Relaxed structures from a DFT study of randomly placed Ti atoms on Sc sites in Al3Sc (Pm-3m); 2.9 per 100 lattice sites, or 12% of the Sc sites

They can include metastable forms, forms that only their symmetry keeps from distorting, and reference structures, such as a clean host or a free molecule. Many lattices were held, and may come from another functional. Learned potentials proposed many of the starting structures, and made any amorphous part.

A periodic cell (156 Al, 46 Sc and 6 Ti atoms), relaxed in PBEsol with the lattice free:
208
Lattice="0.0001 8.1207 -12.1812 -0.0007 12.1816 8.1212 16.2068 -0.0006 -0.0005" pbc="T T T"
Sc 12.17 8.126 -12.174
Al 2.018 8.113 -10.152
Al 6.071 8.121 -10.15
Al 4.046 10.15 -10.154
Al 10.134 8.129 -10.147
Al 14.19 8.121 -10.148
Al 8.107 10.154 -10.148
Al 12.16 10.177 -10.126
Al 16.202 10.152 -10.144
Al 2.02 6.084 -8.102
Al 6.068 6.089 -8.103
Al 10.13 6.088 -8.12
Al 14.195 6.085 -8.12
Sc 0.006 8.107 -8.106
Sc 4.04 8.105 -8.114
Sc 8.1 8.125 -8.108
Sc 12.166 8.111 -8.121
Al 2.024 10.143 -8.109
Al 6.069 10.145 -8.109
Al 10.155 10.175 -8.12
Al 14.164 10.173 -8.12
Sc 0.008 12.186 -8.109
Sc 4.045 12.175 -8.108
Sc 8.096 12.176 -8.118
Ti 12.163 12.187 -8.116
Al 2.022 14.213 -8.112
Al 10.16 14.188 -8.122
Al 14.159 14.19 -8.116
Al 6.044 4.071 -6.063
Al 14.21 4.053 -6.067
Al 0.016 6.064 -6.058
Al 8.087 6.092 -6.088
Al 12.166 6.087 -6.088
Al 2.047 8.102 -6.056
Al 6.047 8.111 -6.06
Al 10.136 8.13 -6.09
Al 14.185 8.12 -6.089
Al -0.001 10.149 -6.088
Al 4.048 10.121 -6.06
Al 8.103 10.15 -6.085
Al 12.158 10.176 -6.114
Al 2.021 12.18 -6.081
Al 6.073 12.171 -6.083
Al 10.156 12.181 -6.113
Al 14.162 12.187 -6.112
Al 4.042 14.214 -6.087
Al 8.113 14.205 -6.089
Al 12.162 14.191 -6.115
Al 16.197 14.23 -6.065
Al 1.992 16.242 -6.065
Al 6.08 16.243 -6.092
Al 10.138 16.236 -6.093
Al 14.201 16.236 -6.067
Al 2.025 4.07 -6.036
Al 4.039 6.087 -6.036
Sc 12.156 4.049 -4.071
Ti 4.054 4.058 -4.061
Sc 8.103 4.064 -4.067
Ti 16.201 4.057 -4.068
Al 2.046 6.068 -4.062
Al 6.027 6.092 -4.063
Al 10.136 6.092 -4.064
Al 14.206 6.065 -4.063
Ti 4.045 8.118 -4.06
Sc 8.109 8.121 -4.06
Sc 12.166 8.13 -4.061
Sc 16.201 8.125 -4.06
Al 2.046 10.127 -4.058
Al 6.052 10.126 -4.058
Al 10.139 10.157 -4.058
Al 14.177 10.156 -4.058
Sc 4.041 12.192 -4.059
Sc 8.111 12.173 -4.058
Sc 12.166 12.19 -4.059
Sc 16.198 12.169 -4.059
Al 1.993 14.235 -4.059
Al 6.081 14.21 -4.057
Al 10.134 14.205 -4.057
Al 14.202 14.229 -4.059
Sc 4.052 16.242 -4.059
Sc 8.111 16.237 -4.059
Sc 12.154 16.225 -4.058
Ti 16.196 16.229 -4.059
Al 1.994 18.249 -4.059
Al 14.206 18.246 -4.058
Al 6.075 18.276 -4.06
Al 10.136 18.272 -4.057
Al 0.009 2.059 -2.062
Al 4.04 2.059 -2.06
Al 2.025 4.07 -2.088
Al 6.047 4.07 -2.062
Al 14.211 4.06 -2.062
Al 0.015 6.063 -2.066
Al 4.04 6.088 -2.089
Al 2.048 8.105 -2.065
Al 6.048 8.113 -2.061
Al 4.048 10.125 -2.058
Al 16.201 14.231 -2.052
Al 1.996 16.244 -2.052
Al 14.205 16.235 -2.052
Al -0.002 18.249 -2.051
Al 8.094 2.033 -2.037
Al 12.165 2.029 -2.032
Al 10.129 4.06 -2.035
Al 8.089 6.09 -2.036
Al 12.165 6.088 -2.039
Al 10.137 8.13 -2.03
Al 14.181 8.121 -2.032
Al -0.001 10.153 -2.029
Al 8.103 10.15 -2.032
Al 12.158 10.176 -2.005
Al 2.023 12.183 -2.033
Al 6.07 12.174 -2.032
Al 10.156 12.182 -2.004
Al 14.164 12.189 -2.005
Al 4.04 14.217 -2.028
Al 8.109 14.208 -2.025
Al 12.163 14.19 -2.003
Al 6.075 16.245 -2.024
Al 10.134 16.234 -2.023
Al 4.038 18.27 -2.032
Al 8.102 18.273 -2.022
Al 12.167 18.266 -2.032
Sc 0.001 0.019 -0.007
Sc 8.104 0.007 0.001
Al 2.024 2.039 -0.016
Al 6.068 2.036 -0.01
Al 10.135 2.036 0.009
Al 14.186 2.037 0.003
Sc 0.004 4.063 -0.002
Sc 4.041 4.07 -0.016
Sc 8.099 4.063 -0.006
Sc 12.166 4.06 -0.013
Al 2.023 6.086 -0.029
Al 6.072 6.089 -0.018
Al 10.131 6.085 0.006
Al 14.187 6.084 -0.005
Sc 0.001 8.112 -0.021
Sc 4.045 8.109 -0.012
Sc 8.104 8.121 -0.01
Sc 12.162 8.106 0.003
Al 2.024 10.149 -0.01
Al 6.069 10.146 -0.009
Al 10.156 10.174 0
Al 14.163 10.177 -0.002
Sc 0.012 12.198 0
Sc 4.041 12.187 0.001
Sc 8.091 12.18 0
Ti 12.168 12.192 0.001
Al 2.025 14.221 0.011
Al 6.064 14.218 0.01
Al 10.157 14.189 0.002
Al 14.168 14.193 0.001
Sc 0.004 16.237 0.012
Sc 8.097 16.238 0.013
Sc 12.175 16.245 0.001
Sc 4.032 16.252 0.006
Al 2.025 4.059 2.031
Al 6.07 4.06 2.028
Al 4.048 6.088 2.029
Al 8.11 6.087 2.027
Al 16.199 6.087 2.025
Al 2.019 8.119 2.024
Al 6.077 8.118 2.027
Al 10.137 8.12 2.028
Al 14.181 8.121 2.022
Al 4.045 10.148 2.028
Al 8.109 10.15 2.027
Al 12.161 10.177 2.004
Al 16.199 10.15 2.021
Al 2.023 12.195 2.034
Al 6.066 12.187 2.032
Al 10.156 12.181 2.005
Al 14.167 12.187 2.006
Al 8.099 14.212 2.03
Al 12.165 14.188 2.003
Al 10.133 16.233 2.026
Al 10.156 4.06 2.054
Al 14.161 4.059 2.057
Al 12.157 6.064 2.054
Al 0.006 14.235 2.057
Al 4.038 14.242 2.058
Al 6.073 6.09 4.06
Sc 4.04 8.12 4.067
Sc 8.116 8.116 4.056
Sc 12.166 8.133 4.057
Sc 16.194 8.115 4.052
Al 2.015 10.147 4.066
Al 6.076 10.15 4.059
Al 10.137 10.155 4.052
Al 14.184 10.152 4.058
Sc -0.001 12.176 4.059
Sc 4.037 12.182 4.063
Sc 8.102 12.189 4.051
Sc 12.171 12.185 4.063
Al 6.048 14.238 4.06
Al 10.131 14.207 4.051
Al 14.21 14.231 4.052
Al 2.021 14.259 4.06
Al 4.04 10.15 6.092
Al 16.201 10.125 6.112
Al 8.106 10.153 6.086
Al 12.165 10.15 6.096
Al 2.017 12.191 6.086
Al 6.07 12.191 6.086
Al 10.134 12.183 6.091
Al 14.189 12.182 6.092
Sc 4.036 12.185 8.109

A periodic cell (156 Al, 46 Sc and 6 Ti atoms), relaxed in PBEsol with the lattice free:
208
Lattice="-12.1759 -8.1171 -4.0634 -8.1159 4.0632 12.1768 -4.0615 12.1741 -8.1149" pbc="T T T"
Al -14.241 4.069 -10.119
Al -12.2 6.086 -10.14
Al -14.237 2.056 -8.116
Ti -16.245 4.05 -8.111
Sc -12.184 4.065 -8.116
Al -14.264 6.088 -8.117
Al -10.146 6.086 -8.114
Sc -12.181 8.11 -8.116
Sc -8.109 8.117 -8.11
Al -6.081 10.152 -8.107
Al -12.19 -2.036 -6.094
Al -14.215 -0.005 -6.089
Al -10.155 -0.004 -6.089
Al -12.19 2.025 -6.091
Al -8.114 2.027 -6.087
Al -16.248 2.06 -6.11
Al -18.265 4.065 -6.091
Al -14.242 4.068 -6.116
Al -10.15 4.056 -6.087
Al -16.247 6.081 -6.136
Al -12.196 6.088 -6.092
Al -8.106 6.087 -6.08
Al -14.243 8.107 -6.118
Al -10.142 8.12 -6.082
Al -6.081 8.119 -6.08
Al -8.108 10.153 -6.08
Al -4.062 10.175 -6.06
Al -6.061 12.186 -6.056
Sc -12.189 -4.061 -4.062
Al -10.158 -2.033 -4.051
Sc -16.244 0.002 -4.074
Sc -8.114 0.003 -4.055
Al -14.218 2.026 -4.058
Al -10.156 2.026 -4.061
Al -18.284 2.056 -4.062
Al -6.058 2.052 -4.057
Sc -16.234 4.059 -4.054
Sc -12.194 4.059 -4.068
Sc -8.12 4.056 -4.057
Ti -4.054 4.053 -4.061
Al -18.291 6.063 -4.075
Al -14.217 6.088 -4.074
Al -10.147 6.091 -4.055
Al -6.061 6.062 -4.057
Al -2.055 6.056 -4.055
Sc -16.252 8.103 -4.068
Sc -12.185 8.118 -4.067
Sc -8.123 12.192 -4.06
Al -14.215 -2.033 -4.048
Sc -12.196 -0.011 -4.048
Sc -8.097 8.127 -4.048
Sc -4.063 8.122 -4.05
Al -10.141 10.147 -4.048
Al -6.067 10.181 -4.047
Al -18.292 4.057 -2.057
Al -2.054 4.058 -2.051
Al -20.3 6.068 -2.063
Al -12.178 -6.085 -1.981
Al -14.181 -4.058 -1.995
Al -10.182 -4.066 -1.999
Al -6.088 -4.058 -2.029
Al -12.188 -2.055 -1.999
Al -16.237 -2.007 -1.994
Al -8.125 -2.031 -2.025
Al -18.24 -0.002 -2.004
Al -14.239 -0.006 -2.002
Al -10.15 -0.008 -2.027
Al -6.082 0.01 -2.027
Al -16.245 2.005 -2.01
Al -12.19 2.029 -2.029
Al -8.107 2.03 -2.029
Al -4.055 2.056 -2.049
Al -14.211 4.051 -2.028
Al -10.15 4.061 -2.03
Al -6.055 4.056 -2.049
Al -16.25 6.087 -2.036
Al -12.175 6.087 -2.03
Al -8.108 6.088 -2.03
Al -4.056 6.058 -2.045
Al -18.278 8.112 -2.039
Al -14.209 8.118 -2.034
Al -10.136 8.125 -2.026
Al -6.086 8.127 -2.025
Al -16.243 10.147 -2.039
Al -12.167 10.146 -2.03
Al -8.107 10.176 -2.004
Al -10.121 12.18 -2.007
Al -8.111 14.179 -2.009
Al -14.157 -6.093 0.005
Sc -16.226 -4.08 0.006
Ti -12.19 -4.051 0
Al -10.173 -2.055 -0.001
Al -14.208 -2.028 -0.003
Al -6.084 -2.023 0.001
Ti -16.241 -0.003 -0.007
Sc -12.168 0.009 0.001
Sc -8.122 0.006 0.005
Sc -4.046 0.016 0.008
Al -18.246 2.009 -0.011
Al -14.236 2.008 -0.005
Al -10.14 2.037 0.01
Al -6.081 2.037 0.003
Al -2.028 2.037 0.009
Sc -20.294 4.054 0.005
Sc -16.248 4.066 -0.013
Sc -12.175 4.051 0.005
Sc -8.102 4.064 -0.007
Sc -4.054 4.064 0.039
Al -22.326 6.092 -0.005
Al -18.277 6.091 -0.009
Al -14.205 6.088 -0.002
Al -10.138 6.086 0.006
Al -6.078 6.085 0.017
Sc -20.309 8.117 0.003
Sc -16.242 8.116 -0.007
Sc -12.162 8.123 0.001
Sc -8.1 8.105 0.014
Al -18.272 10.147 -0.002
Al -14.204 10.149 -0.003
Al -10.113 10.174 -0.002
Sc -12.179 12.185 -0.011
Ti -8.108 12.181 -0.009
Al -10.121 14.188 -0.006
Al -14.181 -4.065 1.994
Al -12.185 -2.054 1.996
Al -16.236 -2.006 1.985
Al -8.124 -2.03 2.025
Al -18.242 -0.005 1.989
Al -14.231 -0.003 1.993
Al -10.143 0.004 2.029
Al -6.087 0.008 2.03
Al -20.295 2.028 2.027
Al -16.239 2.005 1.995
Al -12.175 2.033 2.029
Al -4.05 2.033 2.039
Al -22.33 4.064 2.032
Al -18.268 4.055 2.029
Al -14.21 4.053 2.023
Al -20.307 6.093 2.033
Al -16.238 6.09 2.029
Al -12.166 6.086 2.026
Al -18.269 8.12 2.03
Al -14.202 8.121 2.027
Al -10.137 8.121 2.026
Al -16.232 10.148 2.03
Al -12.164 10.155 2.026
Al -8.111 10.172 2.007
Al -14.197 12.18 2.031
Al -10.122 12.183 2.003
Al -12.163 14.207 2.026
Al -8.116 2.058 2.057
Al -10.117 4.06 2.056
Al -6.106 4.07 2.067
Al -8.106 6.065 2.063
Sc -16.231 -4.045 4.018
Al -18.261 -2.029 4.033
Al -14.207 -2.029 4.037
Al -10.153 -2.031 4.045
Sc -20.279 -0.006 4.037
Sc -16.238 -0.004 4.049
Sc -12.178 -0.001 4.035
Al -18.266 2.029 4.05
Al -14.207 2.027 4.047
Sc -8.109 -0.006 4.062
Al -10.121 2.055 4.057
Al -6.11 2.053 4.066
Sc -20.311 4.057 4.055
Sc -16.232 4.054 4.053
Sc -12.182 4.066 4.061
Ti -8.108 4.066 4.068
Al -18.267 6.089 4.062
Al -14.204 6.092 4.064
Al -10.12 6.068 4.063
Al -6.088 6.091 4.059
Sc -16.226 8.121 4.068
Sc -12.161 8.114 4.05
Sc -8.13 8.133 4.057
Al -14.194 10.149 4.068
Al -10.149 10.153 4.057
Sc -12.167 12.182 4.068
Al -18.258 -4.064 6.074
Al -20.301 -2.022 6.077
Al -16.235 -2.03 6.081
Al -18.269 0.005 6.085
Al -14.206 0 6.082
Al -10.147 0.008 6.076
Al -16.239 2.03 6.089
Al -12.168 2.03 6.078
Al -8.112 2.057 6.062
Al -14.204 4.066 6.089
Al -10.12 4.068 6.062
Al -6.108 4.066 6.058
Al -12.167 6.113 6.109
Al -8.113 6.07 6.058
Al -14.174 8.119 6.114
Al -10.166 8.114 6.109
Al -12.175 10.123 6.113
Sc -20.291 -4.045 8.108
Al -18.273 -2.023 8.132
Sc -16.247 0 8.127
Sc -12.171 0.006 8.113
Al -14.205 2.033 8.119
Al -10.14 2.037 8.106
Sc -12.165 4.058 8.109
Sc -8.113 4.067 8.115
Al -10.165 6.115 8.112
Al -12.172 2.039 10.149
Al -10.143 4.075 10.144

A periodic cell (156 Al, 46 Sc and 6 Ti atoms), relaxed in PBEsol with the lattice free:
208
Lattice="-4.0617 12.167 0.0005 0.0012 -0.0002 -16.2292 -16.238 -4.0526 0.0012" pbc="T T T"
Al -6.082 0.011 -14.264
Al -4.073 2.025 -14.262
Al -16.259 -2.026 -14.208
Al -12.165 -2.021 -14.205
Al -8.102 -1.997 -14.239
Al -14.209 0.002 -14.203
Al -10.114 0.001 -14.231
Al -2.062 0.011 -14.234
Al -16.252 2.026 -14.206
Al -12.168 2.023 -14.205
Al -8.096 2 -14.243
Al -10.14 4.046 -14.211
Al -6.065 4.036 -14.243
Al -2.067 4.046 -14.235
Al -18.277 4.053 -14.207
Al -14.208 4.058 -14.203
Al -16.237 6.087 -14.203
Al -12.176 6.086 -14.21
Al -8.111 6.079 -14.212
Al -4.067 6.057 -14.234
Al -18.271 8.115 -14.201
Al -14.198 8.123 -14.211
Al -10.146 8.128 -14.214
Al -6.093 8.113 -14.21
Al -4.071 10.144 -14.207
Al -8.129 10.171 -14.236
Al -14.214 -2.019 -12.164
Al -10.138 -2.019 -12.183
Sc -16.255 -0.001 -12.189
Sc -12.175 0.001 -12.174
Sc -8.102 0.005 -12.183
Sc -4.064 0.013 -12.184
Sc -0.014 0.013 -12.178
Al -14.213 2.023 -12.164
Al -10.14 2.023 -12.182
Al -6.083 2.027 -12.201
Al -2.04 2.03 -12.182
Sc -16.243 4.047 -12.168
Sc -12.175 4.049 -12.174
Sc -8.105 4.042 -12.196
Sc -4.06 4.044 -12.175
Al -18.274 6.089 -12.173
Al -14.205 6.086 -12.173
Al -10.143 6.082 -12.175
Al -6.09 6.077 -12.184
Al -2.038 6.077 -12.175
Sc -16.237 8.122 -12.173
Sc -12.17 8.124 -12.186
Sc -8.119 8.12 -12.19
Sc -4.065 8.104 -12.182
Al -10.144 10.147 -12.192
Al -6.095 10.147 -12.182
Al -16.243 -1.999 -10.119
Al -12.185 -2.02 -10.139
Al -14.235 0.002 -10.117
Al -10.143 0.001 -10.145
Al -6.082 0.003 -10.142
Al -2.035 0.008 -10.14
Al -16.242 2.001 -10.118
Al -12.185 2.024 -10.139
Al -8.115 2.029 -10.146
Al -4.055 2.027 -10.14
Al -18.273 4.051 -10.14
Al -14.208 4.05 -10.139
Al -10.143 4.058 -10.141
Al -6.093 4.056 -10.145
Al -2.013 4.055 -10.119
Al -16.239 6.09 -10.141
Al -12.174 6.086 -10.139
Al -8.122 6.081 -10.148
Al -4.058 6.08 -10.141
Al -18.276 8.125 -10.14
Al -14.202 8.116 -10.139
Al -10.147 8.11 -10.145
Al -6.093 8.112 -10.146
Al -12.175 10.141 -10.143
Al -8.118 10.145 -10.143
Al -4.066 10.138 -10.144
Al -14.235 -1.996 -8.111
Al -10.14 -2.026 -8.102
Ti -16.242 0.003 -8.111
Sc -12.163 0.001 -8.103
Sc -8.111 -0.003 -8.11
Sc -4.06 0.001 -8.095
Al -18.25 2.006 -8.111
Al -14.232 2.002 -8.111
Al -10.14 2.028 -8.102
Al -6.092 2.026 -8.102
Al -2.012 2.052 -8.112
Sc -12.176 4.048 -8.104
Sc -16.24 4.063 -8.111
Sc -8.117 4.056 -8.096
Sc -4.075 4.057 -8.106
Al -18.274 6.087 -8.11
Al -14.202 6.091 -8.109
Al -10.144 6.084 -8.102
Al -6.098 6.087 -8.102
Sc -16.244 8.127 -8.107
Sc -12.164 8.121 -8.093
Sc -8.124 8.115 -8.111
Sc -4.066 8.104 -8.104
Al -10.145 10.142 -8.093
Al -6.097 10.138 -8.103
Sc -4.068 12.161 -8.108
Al -16.243 -2 -6.103
Al -12.179 -2.019 -6.08
Al -14.236 0.002 -6.105
Al -10.117 0.002 -6.051
Al -2.035 0.001 -6.079
Al -16.243 2.001 -6.106
Al -12.176 2.024 -6.078
Al -4.063 2.029 -6.079
Al -18.273 4.05 -6.082
Al -14.207 4.049 -6.081
Al -10.138 4.056 -6.072
Al -6.097 4.057 -6.071
Al -2.016 4.056 -6.103
Al -16.239 6.091 -6.08
Al -12.166 6.085 -6.075
Al -4.067 6.08 -6.077
Al -18.276 8.124 -6.078
Al -14.203 8.123 -6.077
Al -4.073 10.136 -6.076
Al -8.103 -2 -6.046
Al -6.108 -0.006 -6.048
Al -8.115 2.001 -6.049
Al -8.12 6.108 -6.049
Al -10.122 8.122 -6.044
Al -6.119 8.112 -6.05
Al -8.128 10.12 -6.047
Al -14.216 -2.022 -4.062
Sc -12.182 0.001 -4.055
Sc -0.025 0.004 -4.051
Al -14.211 2.025 -4.062
Sc -16.245 4.045 -4.059
Sc -12.159 4.049 -4.053
Sc -4.078 4.042 -4.053
Al -18.273 6.091 -4.053
Al -14.206 6.084 -4.053
Al -10.119 6.108 -4.051
Al -2.041 6.073 -4.053
Sc -16.229 8.13 -4.053
Al -10.114 -1.993 -4.043
Sc -16.253 0 -4.039
Ti -8.098 0.001 -4.048
Sc -4.059 0.018 -4.047
Al -10.115 1.997 -4.043
Al -6.109 1.999 -4.028
Al -2.04 2.033 -4.046
Sc -8.104 4.043 -4.032
Al -6.114 6.103 -4.045
Sc -12.174 8.12 -4.042
Ti -8.126 8.123 -4.036
Sc -4.061 8.104 -4.046
Al -6.123 10.119 -4.045
Al -10.143 10.152 -4.036
Al -10.119 8.138 -2.052
Al -16.261 -2.027 -2.024
Al -12.16 -2.019 -2.03
Al -8.094 -1.971 -2.031
Al -14.211 0.002 -2.027
Al -10.092 0.001 -2.03
Al -6.1 0.003 -2.003
Al -2.065 0.004 -2.003
Al -16.253 2.025 -2.023
Al -12.16 2.022 -2.032
Al -8.098 1.973 -2.02
Al -4.079 2.023 -1.979
Al -10.139 4.044 -2.029
Al -6.069 4.037 -2.002
Al -2.07 4.046 -2.001
Al -18.276 4.053 -2.023
Al -14.207 4.056 -2.03
Al -16.238 6.088 -2.028
Al -12.169 6.084 -2.03
Al -8.113 6.107 -2.048
Al -4.074 6.056 -2.007
Al -18.272 8.116 -2.03
Al -14.199 8.13 -2.026
Al -6.122 8.116 -2.049
Al -8.135 10.149 -2.027
Al -4.08 10.143 -2.03
Al -14.209 -2.024 -0.001
Al -10.11 -1.997 -0.012
Sc -16.246 -0.005 -0.001
Sc -12.172 0.001 -0.008
Ti -8.108 0 -0.005
Ti -4.06 -0.012 -0.013
Sc -0.011 0.004 -0.006
Al -14.209 2.028 0
Al -10.113 1.999 -0.011
Al -6.069 1.999 -0.013
Al -2.088 2.026 -0.004
Sc -12.161 4.047 -0.008
Sc -16.248 4.051 -0.001
Sc -8.115 4.053 -0.019
Ti -4.081 4.056 -0.013
Al -18.272 6.088 0
Al -14.202 6.088 -0.002
Al -10.143 6.085 -0.01
Al -6.074 6.059 -0.009
Al -2.067 6.059 -0.003
Sc -16.227 8.127 -0.005
Sc -12.156 8.126 -0.021
Sc -8.122 8.112 -0.003
Sc -4.084 8.125 -0.012
Al -10.143 10.193 -0.02
Al -6.125 10.168 -0.01
